With DFT-r2SCAN, we obtain for a (10-10) slab of palladium thallium fluoride (PdTl2F6) in P-3m1, #164 (10.2-Å-thick slab) an EA of 4.96 eV.

With HISS, we obtain for the Al2GaAsSb2 (100) surface in I-4m2, #119 (4.2-Å-thick slab) an EA of 3.53 eV.

With DFT-PBEsol, we obtain for the SnRbCl2I (110) surface in P-1, #2 (18.4-Å-thick slab) an EA of 3.41 eV.

Calculations on a (100) slab of zirconium titanium oxide (Zr2TiO6) in P42/mnm, #136 (4.8-Å-thick slab) with DFT-HSE06 yield an EA of 3.34 eV.

Calculations on a sheet of Sn3Se3S in P21/m, #11 (2-layer stack) with r2SCAN+rVV10 yield an EA of 4.64 eV.

With DFT-HSE06, we obtain for a (11-20) film of ZnAlPS (about 13 Å thick (on the ordered crystal's own axes), with As for the outermost P) an EA of 3.79 eV.

With vdW-DF2, we obtain for the ZnTl2SiTe4 (100) surface in I-42m, #121 (8.3-Å-thick slab) an EA of 4.88 eV.

With r2SCAN+rVV10, we obtain for the LiSb3O4Cl2 (110) surface in Amm2, #38 (5.6-Å-thick slab) (remark: doubtful: the cell's symmetry or starting geometry may have kept it from a lower structure) an EA of 2.90 eV.